First-principles data

Crystal; Symmetry; System; Functional; Remark; Result
hexagonal Co-Ni-Cu compound Co3Ni3Cu; #176; (0001) slab, 10.0 Å thick film; DFT-HSE06; doubtful: the cells may be in different spin or electronic states, so their differences needn't come from the stated change; magnetization M 1.3 μ_B/atom
hexagonal yttrium palladium arsenide Y2PdAs2; #186; (11-20) slab, 4.2 Å thick film; DFT-PBEsol; -; VBM depth below vacuum 4.3 eV
orthorhombic palladium copper germanide Pd6Cu5Ge; #71; neutral Cu vacancy defect (VCu) (next to 8 Pd), supercell size: 24 atoms; DFT (LDA); -; electronic density of states near the Fermi level (within about 0.4 eV) 0.304 states/eV per atom
monoclinic Ag5Te2Se; #15; (110) slab, 8.7 Å thick film; DFT-r2SCAN; -; "average nearest-neighbor distance ⟨dNN⟩ 2.637 Å; slab thickness between the outermost nuclei 7.486 Å; minimum interatomic distance 2.546 Å"
Hg2Ge2P3As; C2; Se substituting for P (site 2 of 2), 1 in 12; DFT-r2SCAN; doubtful; substitutional energy 0.1 eV
tetragonal calcium manganese iron germanide CaMnFeGe2; #119; -; HSE12s; -; computed E_gap 0.0 eV
orthorhombic Ta-Rh-Pt compound Ta6RhPt5; #71; (001) slab, 11.8 Å thick film; SCAN+rVV10; doubtful: it includes the strain energy of another functional's geometry; surface energy per unit area 3.2 J/m²
tetragonal Au-In-Sn compound Au3In4Sn2; #119; -; DFT-PBEsol; doubtful; electronic density of states near the Fermi level (within about 0.4 eV) 0.371 states/eV per atom
orthorhombic Co-Fe-In compound Co2FeIn; #71; -; DFT-HSE06; -; "electronic density of states near the Fermi level (within about 0.4 eV) 0.463 states/eV per atom; spin polarization near the Fermi level -50.47 %; highest spin moment of any atom 3.391 μB"
monoclinic tantalum cobalt iridium germanide Ta4CoIr3Ge4; #6; -; PET-OMat-S (machine-learned potential); -; volume 15 Å3/atom
Engel's salt (KMgH9C2O10); -; neutral interstitial Li atom (Li_i), supercell size: 46 atoms; DFT-HSE06; -; maximum displacement of a host atom from its unrelaxed position 0.933 Å
cubic Mn-Pd-Cu compound MnPdCu4; #216; neutral Mn-on-Pd antisite defect (MnPd), 24-atom cell, μi = μi(pure element); DFT-PBEsol; -; energy of formation 1.3 eV
tetragonal Pt-Cu-Al compound Pt2CuAl; #123; Cd on the Cu site (CdCu), on 1 of 8 sublattice sites; DFT-HSE06; -; electronic density of states near the Fermi level (within about 0.4 eV) 0.171 states/eV per atom
Ti8Nb; I4/mmm; (001) surface, 6.0 Å film; DFT-r2SCAN; -; surface energy per unit area 1.8 J/m²
cubic sodium molybdenum thallium fluoride NaMoTl2F6; #225; Sn on the Tl site (SnTl), on 1 of 8 sublattice sites; DFT-r2SCAN; doubtful: the moment doesn't fit the electron count, so bands are partly filled on this k-mesh; "total spin magnetic moment of the cell 12.1 μB; highest spin moment of any atom 2.562 μB"
Sr2Pt4Zn3Al; P-4m2; -; DFT-PBEsol; -; formation energy -0.7 eV per atom
orthorhombic tantalum niobium nitride TaNbN2; #44; -; DFT (LDA); doubtful: it includes the strain energy of another functional's geometry; formation energy -1.5 eV per atom
trigonal tin mercury sulfide SnHgS2; #164; Ge on the Sn site (GeSn), on 1 of 9 sublattice sites; DFT-r2SCAN; -; substitutional energy 0.8 eV
Y2Pd6P3; P31m; neutral P-on-Pd antisite (10-fold site), 33-atom cell; DFT-r2SCAN; -; "mean radial displacement of the defect's first coordination shell (positive outward) -0.033 Å; maximum displacement of a host atom from its unrelaxed position 0.194 Å"
rhombohedral strontium thallium oxide SrTl2O2; #166; atomically thin sheet, 3 monolayers; HSE06+D3; -; VBM depth below vacuum 5.4 eV
AlB2-type MgB2; P6/mmm; -; DFT-PBEsol; -; electronic density of states near the Fermi level (within about 0.4 eV) 0.233 states/eV per atom
CsIF; I4/mmm; (101) surface, 8.5 Å film; r²SCAN+D3(BJ); -; VBM depth below vacuum 4.6 eV
rhombohedral Mg-In-Ga compound Mg6In8Ga; #148; -; HSE12; -; electronic density of states near the Fermi level (within about 0.4 eV) 0.340 states/eV per atom
Cs3RbC4O4; Amm2; -; DFT-PBEsol; doubtful; hole conductivity effective mass (directional harmonic mean) 2.696 m₀
InSiTeS2; -; atomically thin sheet; vdW-DF3-opt2; -; EA 4.5 eV
triclinic Sc6C2PSe3; #2; neutral Sc self-interstitial (Sc_i), supercell size: 36 atoms; DFT-HSE06; -; electronic density of states near the Fermi level (within about 0.4 eV) 0.292 states/eV per atom
LaNbO4; P2/c; (010) surface, 17.0 Å film; DFT-r2SCAN; -; surface energy per unit area 1.1 J/m²
orthorhombic magnesium tungsten oxide Mg2WO5; #63; F on the O site (FO) (3-fold site), on 1 of 30 sublattice sites; DFT-HSE06; -; "computed widest band gap in the vicinity of the Fermi level 2.594 eV; computed highest occupied to lowest unoccupied eigenvalue gap 1.448 eV; total spin magnetic moment of the cell 1 μB; highest spin moment of any atom 0.442 μB"
W3MoSe7Te; Pm; Sb substituting for Se (site 5 of 7), 1 in 28; rVV10; -; substitutional energy 2.0 eV
Fe3Ni5; Cmmm; -; DFT-PBEsol; -; bulk modulus K 222 GPa
tetragonal Ir-Pd-Ga compound Ir2PdGa3; #123; (110) slab, 10.3 Å thick film; DFT-HSE06; -; electronic density of states near the Fermi level (within about 0.2 eV) 0.262 states/eV per atom
cubic Ti-Ni-Co compound TiNiCo6; #225; -; DFT-r2SCAN; doubtful; "ρ 8.497 g/cm^3; average nearest-neighbor distance ⟨dNN⟩ 2.514 Å; unit cell dimension a 7.112 Å; average nearest-neighbor distance around Ti (CN = 12) 2.514 Å; average nearest-neighbor distance around Ni (CN = 12) 2.514 Å"